Formula; System; Theory; Remark; Result
Si(100)-(2×1), with one H on each dimer atom; etch step (*Si)2(*SiH)SiH + HF(g) + H2O(g) → (*Si)(*SiH)SiHF + *SiH + H2O(g) (HF breaking the Si-Si back bond, with H2O as the proton's relay), 1.18 nm² cell; r2SCAN+rVV10; -; "zero-point correction to the activation barrier (from the adsorbed state) -0.04 eV; zero-point correction to the transition-state energy (relative to the separated reactants) 0.12 eV; zero-point correction to the co-adsorption energy of both molecules before reaction 0.15 eV; zero-point correction to the reaction energy (from the separated reactants to the separated products) 0.03 eV"
wz-GaN:Mg,W with 37.5% Mg and 12.5% W as percentages of all cation sites; fully relaxed, single Ga24Mg18W6N48 SQS; r2SCAN+rVV10; -; density 5.502 g/cm³
amorphous In-Ga-Zn oxide (In:Ga:Zn = 5:1:3); "O atom (neighbours Zn at 1.98 Å (which has 4 O), Zn at 2.02 Å (5 O), In at 2.14 Å (6 O), In at 2.28 Å (5 O); 2.56 Å from the defect) at interstitial H (charge -1; as H on metal; nearest metals In at 1.8 Å, Zn at 1.9 Å, In at 2.7 Å, Zn at 2.8 Å and Zn at 3.6 Å)"; LAK on r2SCAN geometries; "such values missed their lab check; a learned potential made the glass; usually not the lowest form at this charge"; "quadrupole coupling C_Q of ¹⁷O 1.49 MHz; field-gradient asymmetry η 0.37"
H interstitial in a metal–insulator–metal stack of amorphous HfO2 with Pt(111) electrodes; in the electrode, 3.0 Å from interface 1, 9.9×10¹³ cm⁻²; DFT-HSE06; "one site in one model; run without spin; not checked against measurements"; formation energy at the electrode's Fermi level (against H2 molecules) 0.18 eV
amorphous form of InGaZnO4; "Zn atom (bonded to 4 O; 3.91 Å from the defect) at an O vacancy holding one H (charge -1; as H on metal; the missing O was bonded to 3 In and 1 Ga; nearest metals In at 1.6 Å, In at 1.8 Å, In at 2.2 Å, Zn at 3.5 Å and Ga at 3.6 Å)"; HSE06 on r2SCAN geometries; "such values missed their lab check; a learned potential made the glass; metals trap two of the electrons, and in HSE06 such forms are almost never as stable as charge +1"; quadrupole coupling C_Q of ⁶⁷Zn 35.2 MHz
gas-phase reaction Al(C2H5)2(dmap) → Al(CH3N(CH2)CH2CH(CH3)O)(C2H5) + C2H6; dmap: 1-dimethylamino-2-propoxide; ωB97M-V//PBE0-D3(BJ); not checked against measurements; reaction enthalpy at 298 K 95.9 kJ/mol
F-terminated β-Ga2O3(010) (11.6 F/nm²); reaction Ga* + 3 F* + 2 Si(CH3)3(OCH3)(g) → Ga vacancy + GaF(OCH3)2(g) + 2 SiF(CH3)3(g) at a top Ga atom (originally bonded to 3 F and 2 O), 1.37 nm^2 surface supercell; r2SCAN+rVV10; "this method missed its lab check on which materials etch; the surface is metastable, as it has a lower form"; overall reaction energy per atom removed 4.35 eV
antipolar orthorhombic (Pbca) HfO2 with Zr on 50% of the cation sites, with the dopants filling adjacent cation planes in turn, normal to the polar phase's c axis; Hf16Zr16O64 supercell, zero stress; r2SCAN+rVV10; -; computed band gap (counting any defect levels) 4.46 eV